DFT results

| Crystal | Symmetry | Theory | Result |
|---|---|---|---|
| Ca2Pt4Sn3Bi | P-4m2 | r2SCAN | electronic density of states at the Fermi level N(E_F) 0.43 per eV per atom |
| NaSCN (sodium thiocyanate) | Pnma | r2SCAN | elastic constant C11 32.3 GPa; elastic constant C12 10.9 GPa; elastic constant C13 11.3 GPa; elastic constant C22 27.3 GPa; elastic constant C23 11.2 GPa; elastic constant C33 29.3 GPa |
| CdAlCl4 | P-1 | r2SCAN+rVV10 | elastic constant C11 21.2 GPa; elastic constant C12 6.2 GPa; elastic constant C13 5.0 GPa; elastic constant C22 20.8 GPa; elastic constant C23 6.3 GPa; elastic constant C33 23.7 GPa |
| Th6Cd7 | Pbam | r2SCAN | E_form -0.17 eV atom⁻¹ |
| HfZrZn6 | P-6m2 | r2SCAN | theoretical energy gap including spin-orbit interaction 0.00 eV |
| ZrGe2 (zirconium digermanide) | Fddd | r2SCAN | R(450 nm) 56 %; R(550 nm) 54 %; R(633 nm) 55 %; R(650 nm) 55 % |
| Ba4BiAs2 | I-42d | r2SCAN+rVV10 | imaginary part of the interband dielectric function at 3 eV 6.5; imaginary part of the interband dielectric function at 5 eV 8.7 |
| Ba3YIrO6 | R-3c | r2SCAN | electron effective mass m* 1.20 m_0 |